Relaxed structures from a DFT study of Mg in place of Hf at the 180° domain wall on (010) in polar orthorhombic (Pca21) HfO2

They can include metastable forms and reference structures, such as a clean host or a free molecule. Learned potentials proposed many of the starting structures, and made any amorphous part.

The defect with the wall at one place (Hf71MgO144, charge -2), relaxed in r2SCAN+rVV10:
216
Lattice="5.0433 5.2312 0 -5.0433 5.2312 0 -0.0006 0.0002 45.3435" pbc="T T T"
O -1.314 1.558 -0.003
O 1.272 3.751 0.022
O -1.249 4.093 0.025
O 3.795 4.093 0.025
O -3.836 6.287 -0.002
O 1.207 6.287 -0.002
O -1.314 6.789 -0.003
O 1.272 8.983 0.022
Hf 0.043 2.525 1.195
Hf -2.478 5.321 1.195
Hf 2.565 5.321 1.195
Hf 0.043 7.756 1.195
O 1.768 1.889 2.236
O -0.754 5.959 2.237
O 4.289 5.959 2.237
O 1.768 7.12 2.236
O -0.804 3.368 2.831
O -3.326 4.48 2.831
O 1.717 4.48 2.831
O -0.804 8.599 2.831
Hf -2.543 2.765 3.87
Hf 2.501 2.765 3.87
Hf -0.021 5.083 3.87
Hf -0.021 10.314 3.871
O -1.268 1.421 4.872
O -3.79 6.427 4.872
O 1.254 6.427 4.871
O -1.268 6.652 4.872
O 1.257 3.818 5.237
O -1.265 4.03 5.237
O 3.778 4.03 5.237
O 1.257 9.05 5.237
Hf -0.008 2.457 6.228
Hf -2.53 5.392 6.228
Hf 2.514 5.392 6.228
Hf -0.008 7.688 6.228
O 1.804 1.918 7.219
O -0.718 5.932 7.22
O 4.325 5.932 7.22
O 1.804 7.149 7.219
O -0.722 3.318 7.912
O -3.244 4.532 7.912
O 1.799 4.532 7.912
O -0.722 8.549 7.912
Hf -2.533 2.777 8.915
Hf 2.51 2.777 8.914
Hf -0.012 5.073 8.915
Hf -0.012 10.304 8.915
O -1.264 1.416 9.893
O -3.786 6.434 9.893
O 1.257 6.434 9.893
O -1.264 6.647 9.893
O 1.244 3.814 10.259
O -1.277 4.037 10.26
O 3.766 4.037 10.259
O 1.245 9.045 10.26
Hf -0.026 2.469 11.273
Hf -2.547 5.382 11.273
Hf 2.496 5.382 11.273
Hf -0.026 7.7 11.273
O 1.717 1.87 12.298
O -0.804 5.981 12.297
O 4.239 5.981 12.298
O 1.718 7.101 12.297
O -0.768 3.346 12.896
O -3.29 4.504 12.896
O 1.753 4.504 12.895
O -0.768 8.578 12.895
Hf -2.494 2.709 13.949
Hf 2.549 2.71 13.949
Hf 0.028 5.143 13.949
Hf 0.029 10.374 13.948
O -1.243 1.488 15.1
O 1.183 3.672 15.138
O -1.339 4.182 15.137
O 3.704 4.182 15.137
O -3.764 6.365 15.098
O 1.28 6.365 15.097
O -1.242 6.72 15.099
O 1.183 8.903 15.138
Hf -0.134 2.707 16.399
Hf -2.656 5.148 16.398
Hf 2.389 5.149 16.397
Hf -0.134 7.939 16.399
O -1.833 3.367 17.385
O 3.209 3.367 17.384
O 0.689 4.489 17.384
O 0.687 9.721 17.384
O 0.833 1.819 17.918
O -1.687 6.038 17.916
O 3.355 6.037 17.918
O 0.835 7.05 17.917
Hf -0.016 0.151 19.061
Hf -0.014 5.383 19.058
Hf -2.536 7.705 19.059
Hf 2.508 7.703 19.059
O 1.201 3.801 20.001
O -1.32 4.057 19.998
O 3.721 4.057 19.999
O 1.201 9.029 19.997
O -1.266 1.421 20.36
O -3.787 6.435 20.356
O 1.256 6.434 20.357
O -1.266 6.653 20.357
Hf -0.032 2.787 21.424
Hf -2.552 5.073 21.42
Hf 2.486 5.071 21.427
Hf -0.03 8.011 21.424
O -1.852 3.306 22.342
O 0.669 4.55 22.35
O -4.373 4.55 22.335
O -1.848 8.538 22.343
O 0.729 1.907 23.038
O -1.793 5.947 23.039
O 3.249 5.947 23.046
O 0.729 7.137 23.044
Hf 0.02 0.169 24.099
Hf 0.008 5.402 24.127
Hf -2.498 7.684 24.11
Hf 2.542 7.687 24.111
O 1.254 3.836 24.999
O -1.279 4.016 25.006
O 3.782 4.015 24.993
O 1.253 9.072 24.975
O -1.221 1.387 25.416
O -3.744 6.462 25.395
O 1.296 6.476 25.422
O -1.227 6.628 25.409
Hf 2.539 5.065 26.436
Hf 0.031 2.77 26.457
Hf -2.547 5.05 26.465
Hf 0.014 8.063 26.459
O -4.333 4.546 27.333
O 0.679 4.573 27.325
O -1.846 8.516 27.334
O -1.808 3.29 27.36
O 0.757 1.946 28.087
O -1.767 5.914 28.098
O 3.131 5.923 28.093
O 0.694 7.184 28.129
Mg -0.055 0.189 29.008
Hf 0.074 5.41 29.079
Hf -2.486 7.642 29.095
Hf 2.59 7.656 29.102
O 1.329 3.882 30.008
O -1.174 3.983 30.02
O -1.191 9.18 30.023
O 1.378 9.029 30.1
O -1.217 1.383 30.477
O 1.318 6.448 30.46
O -3.684 6.542 30.53
O -1.182 6.572 30.453
Hf 0.071 2.766 31.349
Hf 2.632 5.049 31.326
Hf -2.498 5.056 31.334
Hf 0.058 8.036 31.333
O -1.761 3.321 32.409
O -4.307 4.54 32.41
O 0.77 4.525 32.386
O -1.768 8.543 32.402
O -1.825 5.906 33.121
O 3.231 5.903 33.125
O 0.708 7.167 33.117
O 0.689 1.946 33.153
Hf 0.016 0.173 34.049
Hf 0.018 5.395 34.01
Hf -2.504 7.671 34.035
Hf 2.541 7.67 34.026
O 1.302 3.834 35.074
O -1.218 4.008 35.075
O 3.821 4.006 35.076
O 1.302 9.064 35.073
O -1.27 1.4 35.478
O -3.788 6.441 35.485
O 1.25 6.436 35.468
O -1.268 6.632 35.471
Hf 0.02 2.779 36.377
Hf -2.497 5.062 36.378
Hf 2.537 5.064 36.378
Hf 0.021 8.004 36.376
O -1.79 3.322 37.436
O -4.312 4.516 37.435
O 0.73 4.517 37.437
O -1.792 8.553 37.435
O 0.681 1.925 38.135
O -1.838 5.917 38.133
O 3.203 5.916 38.134
O 0.685 7.153 38.131
Hf -0.021 0.159 39.064
Hf -0.021 5.391 39.067
Hf -2.543 7.681 39.065
Hf 2.501 7.68 39.066
O 1.26 3.813 40.117
O -1.262 4.028 40.117
O 3.782 4.028 40.117
O 1.26 9.043 40.117
O -1.306 1.429 40.479
O -3.827 6.411 40.478
O 1.216 6.412 40.478
O -1.305 6.66 40.478
Hf -0.006 2.76 41.427
Hf -2.528 5.08 41.428
Hf 2.516 5.08 41.428
Hf -0.006 7.992 41.427
O -1.698 3.401 42.547
O -4.22 4.44 42.547
O 0.824 4.44 42.547
O -1.698 8.632 42.547
O 0.699 1.873 43.098
O -1.823 5.968 43.099
O 3.22 5.967 43.099
O 0.699 7.105 43.098
Hf 2.406 2.525 44.093
Hf -0.114 5.317 44.093
Hf 4.929 5.317 44.093
Hf 2.406 7.757 44.093

The defect with the wall at one place (Hf71MgO144, charge -2), relaxed in r2SCAN+rVV10:
216
Lattice="5.0433 5.2312 0 -5.0433 5.2312 0 -0.0006 0.0002 45.3435" pbc="T T T"
O -1.229 1.56 0.002
O -3.75 6.281 0
O 1.293 6.281 0.001
O -1.229 6.791 0.002
Hf 0.088 2.524 1.262
Hf -2.436 5.314 1.261
Hf 2.608 5.314 1.261
Hf 0.087 7.756 1.262
O 1.786 1.863 2.248
O -0.736 5.973 2.248
O 4.309 5.973 2.247
O 1.786 7.094 2.249
O -0.882 3.412 2.78
O -3.403 4.425 2.781
O 1.64 4.424 2.78
O -0.881 8.643 2.782
Hf -2.556 2.759 3.923
Hf 2.489 2.757 3.923
Hf -0.034 5.078 3.921
Hf -0.033 10.311 3.924
O -1.249 1.433 4.86
O -3.769 6.405 4.863
O 1.272 6.404 4.861
O -1.249 6.662 4.865
O 1.217 3.809 5.22
O -1.304 4.029 5.221
O 3.738 4.028 5.219
O 1.217 9.04 5.223
Hf -0.019 2.45 6.288
Hf -2.535 5.39 6.29
Hf 2.503 5.389 6.284
Hf -0.017 7.675 6.288
O 1.799 1.924 7.207
O -0.718 5.912 7.214
O 4.325 5.912 7.198
O 1.804 7.155 7.206
O -0.778 3.325 7.908
O -3.298 4.515 7.91
O 1.744 4.515 7.903
O -0.778 8.554 7.902
Hf -2.591 2.775 8.975
Hf 2.449 2.777 8.975
Hf -0.056 5.059 8.991
Hf -0.069 10.293 8.963
O -1.302 1.39 9.839
O -3.831 6.446 9.857
O 1.23 6.446 9.871
O -1.303 6.626 9.863
O 1.178 3.834 10.273
O -1.345 3.986 10.286
O 3.696 4 10.259
O 1.172 9.075 10.28
Hf -0.063 2.399 11.323
Hf -2.588 5.396 11.3
Hf 2.498 5.413 11.329
Hf -0.081 7.691 11.321
O 1.796 1.945 12.198
O -0.729 5.889 12.19
O 4.282 5.918 12.198
O 1.758 7.171 12.225
O -0.743 3.278 12.993
O -3.18 4.539 12.957
O 1.717 4.548 12.963
O -0.806 8.517 12.952
Hf -0.122 5.052 13.944
Mg 0.006 10.271 13.874
Hf -2.639 2.806 13.966
Hf 2.437 2.82 13.96
O 1.143 1.282 14.888
O 1.126 6.479 14.886
O -1.377 6.58 14.873
O 3.617 6.665 14.965
O 1.134 3.89 15.318
O -1.365 4.014 15.325
O 1.168 9.079 15.341
O 3.636 3.919 15.396
Hf -0.106 2.427 16.198
Hf -2.68 5.413 16.191
Hf 2.451 5.406 16.2
Hf -0.119 7.696 16.214
O 1.72 1.92 17.267
O -0.819 5.936 17.252
O 4.26 5.922 17.273
O 1.713 7.141 17.275
O -0.755 3.295 17.983
O -3.279 4.559 17.989
O 1.777 4.556 17.986
O -0.736 8.516 18.018
Hf -2.588 2.792 18.891
Hf 2.457 2.791 18.9
Hf -0.065 5.067 18.875
Hf -0.063 10.29 18.913
O 1.175 1.225 19.941
O -1.349 1.398 19.938
O 1.171 6.454 19.939
O -1.349 6.628 19.939
O 1.221 3.831 20.335
O -1.298 4.026 20.332
O 3.74 4.021 20.35
O 1.223 9.063 20.342
Hf -0.067 2.458 21.241
Hf -2.584 5.398 21.243
Hf 2.45 5.4 21.243
Hf -0.067 7.683 21.242
O 1.744 1.91 22.3
O -0.777 5.945 22.302
O 4.265 5.946 22.3
O 1.743 7.141 22.301
O -0.732 3.309 22.995
O -3.25 4.547 22.999
O 1.79 4.546 22.997
O -0.728 8.538 23
Hf -2.548 2.782 23.931
Hf 2.496 2.782 23.93
Hf -0.026 5.072 23.932
Hf -0.026 10.304 23.929
O -1.307 1.419 24.982
O -3.829 6.435 24.982
O 1.215 6.435 24.982
O -1.307 6.649 24.982
O 1.258 3.803 25.342
O -1.263 4.051 25.343
O 3.78 4.051 25.343
O 1.258 9.034 25.343
Hf -0.041 2.471 26.292
Hf -2.563 5.382 26.292
Hf 2.481 5.383 26.292
Hf -0.041 7.702 26.292
O 1.65 1.83 27.412
O -0.872 6.023 27.413
O 4.172 6.023 27.412
O 1.65 7.061 27.412
O -0.746 3.359 27.962
O -3.267 4.495 27.963
O 1.776 4.494 27.963
O -0.746 8.59 27.962
Hf -2.453 2.706 28.957
Hf 2.591 2.706 28.957
Hf 0.069 5.146 28.957
Hf 0.068 10.377 28.958
O -1.319 1.481 30.231
O 1.269 3.674 30.205
O -1.252 4.177 30.206
O 3.791 4.177 30.206
O -3.841 6.369 30.233
O 1.203 6.369 30.232
O -1.319 6.712 30.231
O 1.269 8.905 30.205
Hf -0.088 2.707 31.403
Hf -2.61 5.142 31.403
Hf 2.433 5.142 31.403
Hf -0.088 7.939 31.403
O -1.813 3.344 32.444
O -4.334 4.504 32.445
O 0.709 4.504 32.445
O -1.813 8.575 32.445
O 0.759 1.864 33.039
O -1.762 5.984 33.039
O 3.281 5.984 33.039
O 0.759 7.096 33.039
Hf -0.024 0.149 34.078
Hf -0.024 5.381 34.078
Hf -2.546 7.699 34.078
Hf 2.497 7.699 34.078
O 1.223 3.812 35.079
O -1.299 4.036 35.079
O 3.745 4.036 35.079
O 1.223 9.043 35.079
O -1.302 1.414 35.445
O -3.824 6.434 35.445
O 1.22 6.434 35.445
O -1.302 6.645 35.445
Hf -0.037 2.776 36.436
Hf -2.559 5.071 36.436
Hf 2.484 5.071 36.436
Hf -0.037 8.007 36.436
O -1.849 3.315 37.427
O 3.194 3.315 37.427
O -4.37 4.532 37.427
O 0.673 4.532 37.427
O 0.677 1.915 38.119
O -1.845 5.932 38.119
O 3.198 5.932 38.119
O 0.677 7.146 38.119
Hf -0.034 0.16 39.122
Hf -0.034 5.391 39.122
Hf -2.555 7.687 39.121
Hf 2.488 7.687 39.121
O 1.219 3.817 40.1
O -1.303 4.029 40.1
O 3.74 4.029 40.1
O 1.218 9.048 40.1
O -1.29 1.419 40.467
O -3.812 6.427 40.467
O 1.231 6.427 40.467
O -1.29 6.65 40.467
Hf -0.02 2.763 41.48
Hf -2.541 5.082 41.479
Hf 2.502 5.082 41.479
Hf -0.02 7.995 41.48
O -1.763 3.363 42.504
O -4.284 4.482 42.505
O 0.759 4.482 42.504
O -1.763 8.594 42.504
O 0.722 1.886 43.102
O -1.799 5.96 43.102
O 3.244 5.96 43.102
O 0.722 7.117 43.103
Hf -0.075 0.09 44.155
Hf -0.075 5.321 44.155
Hf -2.596 7.754 44.155
Hf 2.448 7.754 44.155
O 1.195 3.743 45.306
O -1.327 4.099 45.303
O 3.716 4.099 45.304
O 1.196 8.975 45.307

The defect with the wall at one place (Hf71MgO144, charge -2), relaxed in r2SCAN+rVV10:
216
Lattice="5.0433 5.2312 0 -5.0433 5.2312 0 -0.0006 0.0002 45.3435" pbc="T T T"
O -1.272 4.09 -0.003
O 3.771 4.09 -0.003
O -3.794 6.292 -0.003
O 1.249 6.292 -0.003
Hf 0.066 2.528 1.216
Hf -2.454 5.323 1.217
Hf 2.589 5.323 1.217
Hf 0.066 7.759 1.216
O 1.787 1.889 2.234
O -0.735 5.964 2.235
O 4.308 5.964 2.235
O 1.787 7.12 2.234
O -0.818 3.386 2.812
O -3.34 4.468 2.812
O 1.703 4.468 2.812
O -0.818 8.617 2.812
Hf -2.537 2.767 3.888
Hf 2.506 2.767 3.888
Hf -0.015 5.086 3.889
Hf -0.015 10.317 3.889
O -1.249 1.429 4.864
O -3.771 6.425 4.864
O 1.272 6.425 4.864
O -1.249 6.66 4.864
O 1.252 3.821 5.227
O -1.269 4.033 5.227
O 3.774 4.033 5.227
O 1.252 9.052 5.227
Hf 0 2.459 6.248
Hf -2.522 5.396 6.248
Hf 2.522 5.396 6.248
Hf 0 7.69 6.248
O 1.812 1.923 7.213
O -0.71 5.931 7.213
O 4.333 5.932 7.213
O 1.812 7.154 7.213
O -0.731 3.327 7.902
O -3.253 4.528 7.902
O 1.791 4.528 7.902
O -0.731 8.559 7.902
Hf -2.535 2.778 8.934
Hf 2.508 2.778 8.934
Hf -0.014 5.078 8.934
Hf -0.014 10.309 8.934
O -1.254 1.423 9.887
O -3.775 6.433 9.886
O 1.269 6.433 9.888
O -1.253 6.654 9.887
O 1.232 3.817 10.252
O -1.289 4.04 10.252
O 3.754 4.04 10.252
O 1.232 9.048 10.251
Hf -0.026 2.473 11.295
Hf -2.548 5.384 11.295
Hf 2.496 5.384 11.296
Hf -0.026 7.705 11.296
O 1.727 1.881 12.287
O -0.796 5.978 12.289
O 4.246 5.979 12.289
O 1.724 7.109 12.29
O -0.79 3.361 12.889
O -3.314 4.497 12.887
O 1.73 4.498 12.89
O -0.792 8.591 12.889
Hf -2.509 2.715 13.97
Hf 2.532 2.716 13.971
Hf 0.012 5.144 13.97
Hf 0.009 10.373 13.971
O -1.196 1.518 15.065
O 1.141 3.661 15.148
O -1.379 4.201 15.143
O 3.661 4.2 15.144
O -3.717 6.342 15.057
O 1.323 6.343 15.069
O -1.198 6.748 15.065
O 1.142 8.889 15.14
Hf -0.162 2.705 16.438
Hf -2.68 5.163 16.432
Hf 2.356 5.155 16.442
Hf -0.155 7.929 16.436
O -1.836 3.399 17.403
O 3.215 3.399 17.403
O 0.685 4.462 17.412
O 0.687 9.694 17.391
O 0.914 1.772 17.864
O -1.61 6.084 17.872
O 3.431 6.086 17.875
O 0.91 7.005 17.879
Hf 0.005 0.152 19.064
Hf -0.008 5.387 19.096
Hf -2.513 7.703 19.076
Hf 2.526 7.706 19.079
O 1.213 3.792 19.994
O -1.322 4.063 20.003
O 3.742 4.062 19.989
O 1.21 9.028 19.973
O -3.764 6.436 20.338
O -1.241 1.416 20.36
O 1.277 6.447 20.368
O -1.244 6.661 20.351
Hf 0.002 2.766 21.444
Hf 2.511 5.072 21.424
Hf -0.016 8.056 21.449
Hf -2.581 5.057 21.458
O -4.346 4.537 22.326
O 0.671 4.565 22.317
O -1.858 8.524 22.324
O -1.818 3.301 22.351
O 0.766 1.932 23.05
O -1.76 5.926 23.066
O 3.149 5.938 23.058
O 0.702 7.171 23.097
Mg -0.061 0.19 23.998
Hf 0.062 5.407 24.065
Hf -2.495 7.644 24.08
Hf 2.581 7.656 24.086
O 1.317 3.877 24.991
O -1.186 3.985 25.004
O -1.202 9.182 25.007
O 1.367 9.025 25.084
O 1.308 6.444 25.438
O -1.193 6.573 25.432
O -1.227 1.383 25.457
O -3.696 6.538 25.506
Hf 0.062 2.764 26.336
Hf 2.622 5.048 26.314
Hf -2.509 5.055 26.321
Hf 0.049 8.034 26.32
O -1.77 3.319 27.391
O -4.317 4.54 27.39
O 0.761 4.526 27.367
O -1.777 8.54 27.384
O 0.686 1.945 28.134
O -1.828 5.905 28.102
O 3.228 5.902 28.107
O 0.705 7.166 28.099
Hf 0.014 0.172 29.036
Hf 0.016 5.395 28.996
Hf -2.506 7.67 29.023
Hf 2.539 7.669 29.013
O 1.299 3.836 30.052
O -1.221 4.006 30.053
O 3.818 4.003 30.054
O 1.299 9.065 30.052
O 1.252 6.439 30.449
O -1.268 1.395 30.46
O -3.785 6.444 30.467
O -1.266 6.627 30.452
Hf 0.019 2.78 31.363
Hf -2.498 5.059 31.363
Hf 2.536 5.062 31.363
Hf 0.02 8.005 31.361
O -1.804 3.312 32.406
O -4.326 4.525 32.405
O 0.716 4.526 32.407
O -1.805 8.542 32.405
O 0.683 1.93 33.121
O -1.835 5.91 33.119
O 3.205 5.909 33.12
O 0.687 7.159 33.117
Hf -0.005 0.165 34.052
Hf -0.005 5.397 34.056
Hf -2.527 7.674 34.053
Hf 2.517 7.673 34.055
O 1.27 3.832 35.072
O -1.252 4.008 35.072
O 3.791 4.008 35.072
O 1.27 9.062 35.072
O -1.282 1.398 35.469
O -3.804 6.441 35.469
O 1.239 6.442 35.469
O -1.282 6.63 35.469
Hf -0.002 2.777 36.4
Hf -2.524 5.063 36.4
Hf 2.52 5.063 36.4
Hf -0.002 8.009 36.4
O -1.819 3.315 37.428
O -4.341 4.526 37.428
O 0.703 4.526 37.427
O -1.819 8.546 37.428
O 0.677 1.923 38.129
O -1.845 5.918 38.129
O 3.198 5.918 38.13
O 0.677 7.154 38.129
Hf -0.024 0.161 39.088
Hf -0.024 5.392 39.088
Hf -2.546 7.681 39.088
Hf 2.498 7.681 39.088
O 1.246 3.818 40.106
O -1.275 4.025 40.106
O 3.768 4.025 40.106
O 1.246 9.049 40.106
O -1.295 1.421 40.473
O -3.816 6.421 40.473
O 1.227 6.421 40.473
O -1.295 6.652 40.473
Hf -0.008 2.763 41.445
Hf -2.529 5.08 41.446
Hf 2.514 5.08 41.446
Hf -0.008 7.994 41.445
O -1.729 3.379 42.521
O -4.251 4.464 42.521
O 0.792 4.464 42.521
O -1.729 8.61 42.521
O 0.71 1.885 43.101
O -1.812 5.957 43.102
O 3.231 5.957 43.102
O 0.71 7.117 43.101
Hf 2.43 2.525 44.118
Hf -0.09 5.321 44.118
Hf 4.953 5.321 44.118
Hf 2.43 7.756 44.118
O -1.272 1.557 45.338
O 1.248 3.758 45.337
O -1.272 6.788 45.338
O 1.248 8.99 45.337

The defect with the wall at one place (Hf71MgO144, charge -2), relaxed in r2SCAN+rVV10:
216
Lattice="5.0433 5.2312 0 -5.0433 5.2312 0 -0.0006 0.0002 45.3435" pbc="T T T"
O -1.268 4.09 0.002
O 3.775 4.09 0.002
O -3.782 6.292 0
O 1.261 6.292 0
Hf 0.076 2.535 1.217
Hf -2.436 5.333 1.222
Hf 2.607 5.333 1.222
Hf 0.076 7.766 1.217
O -0.721 0.747 2.235
O 1.804 1.906 2.229
O -0.721 5.978 2.235
O 1.804 7.137 2.229
O -0.804 3.402 2.81
O -3.328 4.481 2.81
O 1.716 4.481 2.81
O -0.804 8.633 2.81
Hf -2.521 2.782 3.889
Hf 2.522 2.782 3.889
Hf 0.001 5.101 3.893
Hf 0.001 10.332 3.893
O -1.229 1.446 4.86
O -3.751 6.442 4.859
O 1.292 6.442 4.859
O -1.229 6.677 4.86
O 1.27 3.84 5.225
O -1.253 4.048 5.226
O 3.79 4.048 5.226
O 1.27 9.071 5.225
Hf 0.022 2.475 6.249
Hf -2.499 5.418 6.248
Hf 2.544 5.418 6.248
Hf 0.022 7.706 6.249
O -0.678 0.714 7.204
O 1.844 1.95 7.204
O -0.678 5.945 7.204
O 1.844 7.181 7.204
O -0.703 3.346 7.904
O -3.226 4.552 7.903
O 1.818 4.552 7.903
O -0.703 8.577 7.904
Hf -2.515 2.806 8.936
Hf 2.528 2.806 8.936
Hf 0.007 5.095 8.937
Hf 0.007 10.326 8.937
O -1.231 1.434 9.865
O -3.753 6.471 9.865
O 1.29 6.471 9.866
O -1.231 6.665 9.865
O 1.256 3.862 10.258
O -1.266 4.044 10.258
O 3.777 4.044 10.258
O 1.256 9.093 10.258
Hf 0.012 2.479 11.285
Hf -2.51 5.43 11.284
Hf 2.534 5.43 11.283
Hf 0.011 7.711 11.285
O -0.687 0.721 12.222
O 1.836 1.96 12.221
O -0.687 5.953 12.222
O 1.835 7.19 12.222
O -0.713 3.358 12.92
O -3.235 4.558 12.92
O 1.807 4.557 12.92
O -0.712 8.589 12.92
Hf -2.521 2.808 13.973
Hf 2.524 2.809 13.972
Hf 0.003 5.11 13.972
Hf 0.001 10.342 13.976
O -1.224 1.462 14.897
O -3.746 6.464 14.9
O 1.297 6.461 14.903
O -1.225 6.689 14.901
O 1.238 3.849 15.268
O -1.284 4.073 15.265
O 3.757 4.073 15.263
O 1.238 9.08 15.266
Hf -0.011 2.513 16.338
Hf -2.525 5.42 16.336
Hf 2.51 5.413 16.345
Hf -0.006 7.734 16.339
O 1.745 1.917 17.304
O -0.773 6.01 17.308
O 4.273 6.012 17.291
O 1.75 7.15 17.308
O -0.799 3.415 17.904
O -3.315 4.517 17.897
O 1.724 4.529 17.912
O -0.799 8.651 17.888
Hf 2.542 2.749 19.009
Hf -2.5 2.769 19.01
Hf 0 5.175 19.039
Hf 0.019 10.402 18.989
O -1.129 1.573 20.017
O -3.653 6.33 20.042
O -1.11 6.832 20.018
O 1.389 6.347 20.086
O 1.126 3.664 20.17
O -1.407 4.249 20.206
O 3.669 4.244 20.175
O 1.131 8.918 20.181
Hf -0.156 2.667 21.479
Hf 2.391 5.188 21.487
Hf -0.143 7.95 21.501
Hf -2.79 5.182 21.553
O -1.716 3.51 22.522
O 3.256 3.451 22.453
O 0.79 4.367 22.48
O 0.763 9.554 22.538
O 1.109 1.671 22.719
O -1.472 6.149 22.833
O 3.564 6.208 22.769
O 1.02 6.9 22.846
Mg -0.063 0.145 24.005
Hf 0.009 5.338 24.03
Hf -2.516 7.654 24.029
Hf 2.556 7.66 24.028
O 1.277 3.768 25.029
O 3.817 3.989 25.039
O -1.224 4.018 25.064
O 1.35 8.919 25.137
O -1.315 1.392 25.41
O -3.799 6.437 25.388
O 1.231 6.362 25.366
O -1.277 6.589 25.375
Hf 0.003 2.716 26.342
Hf -2.576 5.04 26.328
Hf 2.562 5.025 26.321
Hf -0.01 7.986 26.328
O -1.787 3.3 27.416
O 0.736 4.481 27.381
O -1.808 8.517 27.394
O 0.695 9.729 27.405
O 0.686 1.891 28.102
O -1.84 5.889 28.081
O 3.216 5.885 28.088
O 0.692 7.119 28.078
Hf -0.019 0.138 29.04
Hf -0.018 5.357 28.996
Hf -2.537 7.644 29.026
Hf 2.506 7.644 29.015
O 1.264 3.799 30.056
O -1.256 3.984 30.061
O 3.783 3.98 30.058
O 1.264 9.031 30.056
O 1.217 6.404 30.445
O -1.3 6.603 30.448
O -1.301 1.372 30.454
O -3.82 6.413 30.46
Hf -0.014 2.752 31.369
Hf -2.531 5.035 31.37
Hf 2.503 5.036 31.369
Hf -0.013 7.975 31.366
O -1.833 3.287 32.409
O 0.688 4.5 32.409
O -1.833 8.517 32.406
O 0.688 9.73 32.406
O 0.662 1.904 33.12
O -1.857 5.887 33.119
O 3.184 5.886 33.118
O 0.666 7.133 33.117
Hf -0.026 0.141 34.056
Hf -0.026 5.374 34.061
Hf 2.495 7.649 34.061
Hf -2.549 7.65 34.059
O 1.249 3.81 35.073
O -1.273 3.986 35.072
O 3.77 3.986 35.072
O 1.249 9.04 35.072
O -1.3 1.376 35.469
O -3.822 6.419 35.469
O 1.221 6.42 35.469
O -1.3 6.608 35.468
Hf -0.02 2.756 36.403
Hf -2.541 5.043 36.405
Hf 2.503 5.043 36.405
Hf -0.02 7.988 36.404
O -1.835 3.295 37.427
O 0.686 4.507 37.426
O -1.835 8.527 37.427
O 0.686 9.739 37.426
O 0.667 1.905 38.129
O -1.856 5.9 38.129
O 3.188 5.9 38.129
O 0.667 7.137 38.129
Hf -0.032 0.144 39.092
Hf -0.031 5.375 39.091
Hf -2.554 7.664 39.093
Hf 2.489 7.664 39.093
O 1.239 3.803 40.104
O -1.283 4.009 40.105
O 3.76 4.009 40.105
O 1.239 9.035 40.104
O -1.298 1.406 40.472
O -3.82 6.407 40.472
O 1.223 6.407 40.472
O -1.298 6.637 40.472
Hf -0.011 2.749 41.447
Hf -0.011 7.981 41.447
Hf -2.532 5.068 41.45
Hf 2.511 5.068 41.45
O -1.733 3.364 42.516
O -4.257 4.454 42.517
O 0.786 4.454 42.517
O -1.733 8.595 42.516
O 0.715 1.874 43.099
O -1.809 5.942 43.104
O 3.234 5.942 43.104
O 0.715 7.105 43.099
Hf -0.079 0.084 44.124
Hf -0.079 5.315 44.124
Hf -2.609 7.748 44.119
Hf 2.434 7.748 44.119
O -1.258 1.558 45.333
O 1.249 3.759 45.322
O -1.258 6.789 45.333
O 1.249 8.99 45.322
